Simulation summary

When a 2D sheet of hexagonal Se$_2$SnZn (P6$_3$mc) (1 monolayer) is calculated with LDA (remark: doubtful), the conduction band minimum below the vacuum level is 5.10 eV.

When monoclinic As$_5$Ga$_4$In (010) (Cm) (6.1 Å slab) is calculated with HSE06, the conduction band minimum below the vacuum level is 4.52 eV.

When tetragonal Cd$_5$S$_4$Te (100) (I$\bar{4}$m2) (4.2 Å slab) is calculated with r2SCAN+rVV10, the conduction band minimum below the vacuum level is 3.71 eV.

When orthorhombic CSi$_2$Sn (100) (Fmm2) (16.5 Å slab) is calculated with HISS, the conduction band minimum below the vacuum level is 3.80 eV.

We ran PBEsol on monoclinic AgF$_4$Sc (010) (P2$_1$/c) (5.2 Å slab) and found that its conduction band minimum below the vacuum level is 3.43 eV.

When the (11-20) surface of CdZn3S2Te2 (P3m1) (10.3 Å film) is calculated with HISS+SOC, the conduction band minimum below the vacuum level is 3.43 eV.

We ran r2SCAN on orthorhombic Cl$_4$Cu$_2$KLi (001) (I222) (8.0 Å slab) and found that its conduction band minimum below the vacuum level is 2.57 eV.

We ran WC on rhombohedral Hg$_3$MgTe$_5$Zn (11$\bar{2}$0) (R3m) (4.5 Å slab) and found that its conduction band minimum below the vacuum level is 3.35 eV.